First-principles data

ScInGa2O6 in R3, +3% shear strain between [1-100] and [11-20] by PET-OMat-S (machine-learned potential) -> strain energy E_s 2.376 meV/atom, tangential stress 2.252 GPa
scandium tantalate (ScTaO4) in C2/c, No. 15 by r2SCAN meta-GGA -> average volume per atom 11.1 A^3/atom
SnCdO2, sheet by PW91 (remark: doubtful) -> conduction band minimum below the vacuum level 2.09 eV
CN2NbW2 in P-6m2, No. 187 by PET-OMAD-S (machine-learned potential) -> bulk elastic modulus 347 GPa